When Mo on the Se site (MoSe) (site 2 of 2) in γ-GaSe (No. 160) (site fraction 1/14) is calculated with B1WC, the total spin moment ms of the cell is 2 Bohr magnetons and the largest atomic spin magnetic moment is 1.816 Bohr magnetons.

We ran HSE06+D3(BJ) on Cl on the S site (ClS) (site 1 of 5) in Pt2S10Sn3 (No. 12) (site fraction 1/30) (remark: doubtful: it includes the strain energy of another functional's geometry) and found that its substitution energy is 0.53 eV.

We ran MACE-MPA-0 (machine-learned potential) on LaCuCoP2 (I-4m2) (remark: doubtful: it relaxed to a cell whose proportions differ from the given one's by over 8%) and found that its lowest optical-branch frequency at the BZ center (negative for an imaginary mode) is 91.87 cm^-1.

We ran PBEsol on Li on the Ag site (LiAg) in AgAuRhY (No. 47) (site fraction 1/8) (remark: doubtful) and found that its mean density of states in a window of roughly ±0.4 eV centred on EF is 0.207 states/eV per atom.

We ran r2SCAN on Al3Co2Ni (No. 65) and found that its polycrystalline longitudinal sound velocity is 7.272 km/s, its vt (polycrystal) is 4.243 km/s and its θD from elastic constants is 619.7 K.

When K on the Ba site (KBa) in BaGe2Mn2 (No. 139) (site fraction 1/5) is calculated with PBEsol, the unit cell dimension a is 4.023 angstrom, the c-axis length is 12.46 angstrom, the mean dopant–neighbour distance over the 8 closest atoms is 3.374 angstrom and the change in cell volume per atom is 0.058 %.

We ran r2SCAN on Ca on the Mg site (CaMg) (site 2 of 2) in Mg2O6ScW (No. 146) (site fraction 1/8) and found that its unit cell dimension a is 5.239 angstrom, its c-axis length is 14.02 angstrom, its mean dopant–neighbour distance over the 6 closest atoms is 2.302 angstrom and its change in cell volume per atom is 2.114 %.

We ran HISS on the (010) surface plane of GaPd2Pt3 (No. 12) (4.2 Å thick film) (remark: doubtful: it includes the strain energy of another functional's geometry) and found that its E_surf is 1.79 J m-2.

We ran r2SCAN on In on the Mg site (InMg) (8-fold site) in Ag3GaMg4 (No. 123) (site fraction 1/16) and found that its unit cell dimension a is 3.323 angstrom, its c-axis length is 13.22 angstrom, its mean dopant–neighbour distance over the 8 closest atoms is 2.932 angstrom and its change in cell volume per atom is 0.461 %.

When Cu on the Ni site (CuNi) (site 1 of 5) in MnMoNi14 (No. 123) (site fraction 1/28) is calculated with BEEF-vdW (remark: doubtful: it includes the strain energy of another functional's geometry), the substitution energy is -0.09 eV.

When K2O6SnTe (No. 146) is calculated with r2SCAN+D3(BJ), the calculated largest Eg near the Fermi energy is 3.398 eV and the calculated HOMO-LUMO gap is 3.398 eV.

We ran LDA on Cd on the Hg site (CdHg) (site 2 of 2) in ordered Hg0.6Zn0.4Te (No. 5) (site fraction 1/9) (remark: doubtful: it includes the strain energy of another functional's geometry) and found that its substitution energy is -0.44 eV.

We ran BEEF-vdW on NbZn2Ga (P4/mmm) and found that its mean density of states in a window of roughly ±0.4 eV centred on EF is 0.235 states/eV per atom.

When B2 CoTi (No. 221) is calculated with MS-PBEl, the calculated bandgap energy is 0.00 eV. As measured, it has a band gap of 0 eV (a metal, no gap).

When the (001) surface plane of GaPdY (No. 62) (7.5 Å thick film) is calculated with HSE06 (remark: doubtful: it includes the strain energy of another functional's geometry), the E_surf is 1.55 J m-2.

We ran PBEsol on Na substituting for Ca in Ba2CaTaO6 (C2/m) (1 in 4) and found that its mean density of states in a window of roughly ±0.4 eV centred on EF is 0.947 states/eV per atom.